Calculated properties

Crystal, Case, Theory, Remark, sum of the two in-plane components of the infrared intensity per cell [km/mol]
α-cristobalite SiO2(101) with 4.9 single silanols per nm², "band of the bend of OH bonded to Si (the lower in wavenumber of 2 such; 2 modes per cell) at the reacting site after the step O-HfCl3* + N2H4 → O-HfCl2(NHNH2)* + HCl (earlier: HfCl4 binds at O-H and loses Cl as HCl), 1.6 nm² cell", PBEsol, "not checked against measurements; the product may have lower forms; less sure, as it couples to atoms that were held; rough, from few k-points", 190
otherwise hydrogen-terminated Si(110) surface, "band of the Ge-Cl stretch of Cl bonded to Ge (mixed with the motion of the slab's own bonds; one mode per cell) at the reacting site after the step SiH2Cl2(g) → SiH2Cl* + Cl* (at two bonded surface atoms (bare Ge and bare Ge)), supercell cross-section 1.3 nm²", PBEsol, "not checked against measurements; the product may have lower forms; less sure, as it couples to atoms that were held; rough, from few k-points", 28